The F_N–F_N complex in α-GaN (charge +1, spin 1/2, about C1 symmetry, nucleus: Ga with 4 N at 1.94 to 1.95 Å, 3.2 Å from the atom with the most spin) was studied in HSE06 hybrid DFT (remark: this charge is never the stable one; the isotropic part lacks core polarization), where its principal ⁶⁹Ga hyperfine value (smallest in size) equals 57.9 MHz, its principal ⁶⁹Ga hyperfine value (middle in size) equals 58.1 MHz and its principal ⁶⁹Ga hyperfine value (largest in size) equals 71.4 MHz.

Within r2SCAN+rVV10//rev-vdW-DF2, the reaction Al(CH3)3* → Al(CH3)2* + CH3* on Mo(321) precovered with 5.4 Al per nm² (1.11 nm² cell) (remark: the same calculation in rev-vdW-DF2 missed its lab check on clean surfaces' barriers; the barrier may be too low, as DFT didn't follow the whole path; the clean surface's value is doubtful) is found to have an energy of the transition state less that on the clean surface, both relative to the gas of 1.04 eV.

Within PBEsol on rescaled r2SCAN geometries, the Br–vacancy complex in cubic Pd (space group Fm-3m) (vacancies in thermal equilibrium, Br2 partial pressure of 1 bar, neglecting compound formation) (remark: not checked against measurements; run without spin, though r2SCAN would give the crystal moments) is found to have a log10 of the solubility in Br atoms per host atom (100 °C) of -17.8, a log10 of the solubility in Br atoms per host atom (400 °C) of -11.3 and a log10 of the solubility in Br atoms per host atom (800 °C) of -8.2.

the reaction Co(acac)2* + H* → Co(acac)* + Hacac* on Co/Si-terminated CoSi2(110) (Hacac: acetylacetone (enol), acac: acetylacetonate) was studied in rev-vdW-DF2 (remark: this method puts whole depositions too far uphill), where its reaction energy (each species adsorbed separately) equals -1.21 eV.

Within r2SCAN meta-GGA, a Zn atom (with a share of the trapped electrons; neighbours O at 1.97, 2.00 and 2.10 Å; nearest metal In at 2.54 Å; 1.42 Å from the defect) at an O vacancy (charge 0; the missing O was bonded to 2 In, 1 Ga and 1 Zn; nearest metals Zn at 1.4 Å, In at 1.8 Å, In at 2.3 Å, Ga at 2.7 Å and Ga at 3.8 Å) in amorphous In-Ga-Zn oxide (In:Ga:Zn = 2:3:1) (remark: not checked against measurements; a learned potential made the glass; with the core hole its sign may differ) is found to have an initial-state Zn 1s binding-energy shift (relative to its element's mean in the defect-free film) of 0.98 eV and an initial-state Zn 1s binding-energy shift (relative to the same atom without the defect) of 0.47 eV.

adsorbed SiH2I2 on tetragonal WSi2(112) (Si termination, 5.6 I/nm² preadsorbed) (surface cell area 1.24 nm²) was studied in RPBE//rev-vdW-DF2 (remark: the same calculation in rev-vdW-DF2 missed its lab check on clean surfaces; the surface itself rearranges; the layer has a lower arrangement that the search missed; may include a further rebuilding of the surface), where its adsorption energy (negative if bound) equals 0.26 eV and its change in adsorption energy from the clean surface (positive if weaker) equals 0.08 eV.

Within HSE06 on r2SCAN geometries, an O atom (bonded to 2 In and 1 Ga; 2.67 Å from the defect) at an O vacancy with two H 2.1 and 4.1 Å away (charge +2; as one H on metal and a hydroxyl; the missing O was bonded to 1 In and 2 Ga; the metals nearest to the vacant site are Ga at 2.4 Å, In at 2.5 Å, Ga at 2.6 Å, In at 3.2 Å and In at 3.3 Å) in amorphous In-Ga-Zn-O (In:Ga:Zn = 3:2:1) (remark: such values missed their lab check; a learned potential made the glass) is found to have a quadrupole coupling C_Q of ¹⁷O of 5.89 MHz.

Within r2SCAN+rVV10, a surface Rh atom (bonded to H and 9 Rh, and to C of the adsorbate; 0.1 Å above the adsorbate-free surface's top heavy atom) beside the adsorbed product of the step OMe* → O* + CH3* (earlier: OMe is adsorbed alone) on bare Rh(111) slab (adsorbate coverage of 1.01 per nm²) (remark: the product may have lower forms) is found to have a bond length Rh-H of 1.93 Å, a shortest bond length Rh-Rh of 2.64 Å, a longest bond length Rh-Rh of 2.78 Å and a bond length Rh-C (to the adsorbate) of 2.36 Å.

Within BEEF-vdW on rev-vdW-DF2 geometries, an ordered monolayer of the thiol C10H5F17S (R-SH → RS* + ½ H2, R = 1H,1H,2H,2H-perfluorodecyl) on adsorbate-free Cu(110) surface (grafting density 2.79 molecules/nm², 1 per simulation cell) (remark: not checked against measurements; without the metal adatoms that real thiolates bind; a thicker slab binds a little more weakly) is found to have a reaction energy per molecule (from the uncoated surface and the gas, negative if favourable) of -1.98 eV.

Within G0W0@r2SCAN + r2SCAN relaxation energies, a Cu_Zn center in cubic Zn4SeS3 (space group P-43m) (ordered alloy) (remark: less sure for a partly filled d or f shell; the host's gap may be too narrow; not converged with the cell's size; not checked against measurements) is found to have a transition level above valence band (0/-1) of 1.32 eV.

The band of the N-H stretch of hydrogen-bonded NH bonded to two Si (one mode per cell) at the reacting site after the step N-H* + SiMe3(NMe2) → N-SiMe3* + HNMe2 on β-Si3N4(10-10) with 4.5 NH2/nm² and 4.5 NH/nm² (cell area 1.3 nm²) was studied in HSE06-D3(BJ) (remark: not checked against measurements; the product may have lower forms), where its infrared intensity (per cell, field normal to the surface) equals 0.4 km/mol.

the step IrH(CO)4* + O* → IrH(CO)3* + CO2* on Ir(111) with a preadsorbed O coverage of 7.4 nm⁻² (surface cell area 1.61 nm²) was studied in harmonic transition-state theory on RPBE//rev-vdW-DF2 (remark: an adsorbed state may be short-lived; the barrier may be too low, as DFT didn't follow the whole path; DFT didn't follow the whole path; an earlier saddle may be higher; may be too fast, as any rise to the separated fragments isn't counted), where its log10 of the forward rate constant in s⁻¹ (200 °C, per site at unit coverages) equals 4.1, its log10 of the forward rate constant in s⁻¹ (300 °C, per site at unit coverages) equals 5.6 and its log10 of the forward rate constant in s⁻¹ (400 °C, per site at unit coverages) equals 6.6.

Within ωB97X-D3(BJ), the gas-phase protolysis MoO(CH3O)Cl3 + CH3OH → MoO(CH3O)2Cl2 + HCl is found to have a reaction entropy at 298 K and 1 bar of -32.0 J/(mol K) and a zero-point contribution to the reaction enthalpy of -8.7 kJ/mol.

PH3 on α-SiO2(0001) (quartz) with 9.7 F/nm² (undissociated, 0.70 molecules/nm²) was studied in RPBE-D3//r2SCAN+rVV10 (remark: not checked against measurements), where its adsorption energy (negative if bound) equals -0.15 eV.

interstitial Ga near the interface of amorphous SiO2 on amorphous InGaZnO4 (model 2) (depth of 2.3 Å in amorphous SiO2 from interface 2, 5 O neighbor(s) in charge state +3, 1 O neighbor(s) in charge state +1) was studied in HISS (remark: one site in one model; shallow levels aren't counted; its depth differs with its charge), where its stable charge with the Fermi level at the VBM of amorphous InGaZnO4 equals 3 e and its stable charge with the Fermi level at the CBM of amorphous InGaZnO4 equals 1 e.

Within DD-RSH-CAM, a Sr_In center in rhombohedral GaInZnO4 (space group R3m) (remark: the host's gap may be too wide; this method missed its lab check) is found to have a transition level above valence band (+1/-1) of 1.72 eV and a transition level below conduction band (+1/-1) of 2.77 eV.

Within HSE06 on r2SCAN geometries, an O atom (bonded to 1 In and 3 Zn; 3.83 Å from the defect) at interstitial H (charge +1; as a hydroxyl; nearest metals Zn at 2.3 Å, Zn at 2.4 Å, Ga at 2.5 Å, Zn at 2.6 Å and Ga at 2.7 Å) in amorphous In-Ga-Zn-O (In:Ga:Zn = 1:3:6) (remark: such values missed their lab check; a learned potential made the glass; the sign means little, as η is near 1) is found to have a quadrupole coupling C_Q of ¹⁷O of -2.99 MHz.

the gas-phase dissociation Te(NHMe)(NEtMe)⁻ → Te(NEtMe)⁻ + NHMe was studied in ωB97M-V//ωB97X-D3(BJ) (remark: not checked against measurements), where its dissociation energy at 0 K equals 0.63 eV.

Within ωB97M-V//ωB97X-D3(BJ), gaseous V(NtBu)I3 (name: (tert-butylimido)triiodovanadium) is found to have a I 5p share of the orbital emptied by vertical ionization of 100 % and a root-mean-square radius of the orbital emptied by vertical ionization of 2.8 Å.

A Se_Te center in cubic ZnTe (space group F-43m) was studied in DD-RSH-CAM, where its only stable charge equals 0.00 e.

The Ta_Zr–Va_O complex in baddeleyite (ZrO2) (charge 0, spin 1/2, on the O site with 4 Zr at a mean 2.21 Å, about C1 symmetry, nucleus: O with 4 Zr at 2.11 to 2.34 Å, 3.89 Å from the atom with the most spin) was studied in DD-PBE0 on HSE06 geometries, where its isotropic ¹⁷O hyperfine coupling a equals -2.52 MHz, its axial ¹⁷O hyperfine coupling b (A∥ = a + 2b) equals -2.00 MHz, its quadrupole coupling eQVzz/h of ¹⁷O equals -1.27 MHz and its net spin on the atom (in its Voronoi cell) equals 0.020 electrons.

Within TASK on r2SCAN+rVV10 geometries, a short-circuited Pt(001)/PbZr0.5Ti0.5O3(001)/Pt(001) capacitor with a tetragonal P4mm film (16 cation planes thick, ending in (Zr,Ti)O2 below and PbO above, ordered alloy, fcc Pt strained to fit the film, abrupt single-domain model, polarized toward the top interface) (remark: the same calculation in HSE06 missed its lab check) is found to have an electron barrier (interface that the polarization points away from) of 1.78 eV, an electron barrier (interface that the polarization points toward) of 1.46 eV, a hole barrier (interface that the polarization points away from) of 1.63 eV and a hole barrier (interface that the polarization points toward) of 1.95 eV.

Within HSE06 on r2SCAN geometries, an O atom (bonded to 1 Ga and 2 Zn; 2.58 Å from the defect) at interstitial H (charge -1; as H on metal; nearest metals Ga at 1.6 Å, Ga at 2.7 Å, Zn at 3.0 Å, Zn at 3.0 Å and Ga at 3.1 Å) in amorphous Ga-Zn oxide (Ga:Zn = 2:1) (remark: such values missed their lab check; a learned potential made the glass; usually not the lowest form at this charge) is found to have a quadrupole coupling C_Q of ¹⁷O of 5.22 MHz.

polar orthorhombic (Pca21) ZrO2 with Al on 12.5% of the cation sites and compensating vacancies on 3.12% of the O sites, with the dopants filling adjacent cation planes in turn, normal to the polar phase's c axis (stress-free, Zr28Al4O62 cell, uniform polarization reversal with oxygen crossing the cation planes, through Pbcm) was studied in r2SCAN meta-GGA (remark: not checked against measurements; the polar phase is strongly distorted), where its switching barrier equals 104.3 meV per formula unit, its energy of the reversed state relative to the start, with the dopants left in place equals -0.1 meV per formula unit and its spontaneous polarization (half the charge switched along c) equals 76.2 μC/cm².

Within DD-PBE0, chlorine incorporated in place of oxygen in an amorphous Ga-Zn-O network (Ga-to-Zn ratio of 1 to 1) (in place of an O atom that had two Ga neighbors at 1.84 and 1.89 Å and one Zn neighbor at 1.91 Å) (remark: a learned potential made the glass; not checked against measurements; one site in one model; includes a lasting rearrangement of the glass) is found to have a reaction energy of filling the O vacancy (negative if favourable) (from ½Cl2, charge 0 when empty and +1 when filled, Fermi level at the conduction band minimum) of -0.86 eV.

an extra Zr atom in amorphous Ir45Ta55 (relaxed from the largest voids, mean over sites) was studied in r2SCAN meta-GGA (remark: this method missed its lab check; a learned potential made the glass; single hops understate the barrier to diffusion), where its barrier of the easiest single hop equals 1.54 eV.

Within binary-encounter-Bethe (BEB) theory on Hartree-Fock orbitals with an ωB97M-V threshold, gaseous TiH(iPr)3 (name: hydridotriisopropyltitanium) (remark: not checked against measurements) is found to have a total electron-impact ionization cross section at 70 eV of 28.6 Å², a total electron-impact ionization cross section at 100 eV of 27.8 Å², a total electron-impact ionization cross section at 200 eV of 22.0 Å², a total electron-impact ionization cross section at 500 eV of 12.9 Å² and a total electron-impact ionization cross section at 1000 eV of 7.79 Å².

Within optB88-vdW//rev-vdW-DF2, H transfer from adsorbed CH3CH(CH3)O to the Si/Ti-terminated C54-TiSi2(131) surface (unit cell with a < b < c) to give CH3CH(CH2)O* and H* (remark: not checked against measurements) is found to have a reaction energy (each species adsorbed separately) of 0.26 eV.

Interstitial He in zinc-blende AlAs (space group F-43m) (in the lowest form on its migration path) was studied in r2SCAN meta-GGA (remark: not checked against measurements), where its relaxation volume (charge 0) equals 4.0 Å³.

the fragmentation of adsorbed Ni(CO)2 into Ni(CO) and CO adspecies on Al-terminated Ni2Al3(10-11) was studied in optB88-vdW//rev-vdW-DF2 (remark: the same calculation in rev-vdW-DF2 missed its lab check), where its activation barrier from the adsorbed reactant equals 0.81 eV.

an interstitial Ge in organosilicate glass (SiCOH) with a methyl-to-Si ratio of 1 (EF at midgap) was studied in r2SCAN meta-GGA (remark: not checked against measurements; the glass is a bond-switching model; no lower charge was tried), where its most stable charge state equals 0.00 e.

A Ti atom (bonded to 4 O at 1.75 to 2.37 Å and 3 N at 2.13 to 2.39 Å; bonded to the added N; 0.9 Å outside the electrode's outer plane) at interstitial N (in the electrode's outer plane) in a stack of monoclinic HfO2(010) between TiN(001) electrodes with 7.5 more O per nm² was studied in r2SCAN ΔSCF (remark: atoms' shifts narrowly missed their lab check; one small model of the interface; includes a wider rearrangement of the stack), where its core-level Ti 2p3/2 binding energy (from the Fermi level, calibrated to one measured line) equals 456.60 eV and its core-level Ti 2p binding-energy shift (relative to the mean line inside the electrode without the defect) equals 1.45 eV.